Computed values

Sc at the Σ7 (21-30)[0001] symmetric tilt grain boundary in hcp Ru, one solute atom per 0.61 nm² by r2SCAN meta-GGA (remark: not checked against measurements; the host has moments that may be an artifact) => free surface segregation energy E$_{seg}$ (bulk Ru substitutional reference, most stable site on either fracture surface, exothermic negative) -2.23 eV